Calculated properties

CuScS2 in P3m1 was studied in r2SCAN meta-GGA, where its lattice thermal conductivity along the a axis at 300 K from the Boltzmann transport equation with r2SCAN equals 4.83 W/m·K, its component of the lattice thermal conductivity tensor along b at 300 K (DFT-r2SCAN, BTE) equals 4.83 W/m·K, its lattice thermal conductivity along the c axis at 300 K (BTE, r2SCAN) equals 3.60 W/m·K, its mean free path above which phonons carry half of the heat at 300 K (Boltzmann transport, r²SCAN) equals 64.2 nm, its average lattice thermal conductivity κL at 300 K without isotope scattering (Boltzmann transport equation, r2SCAN) equals 4.43 W/m·K and its proportion of heat-carrying phonon scattering due to four-phonon interactions in an r2SCAN BTE calculation at 300 K equals 11.0 %.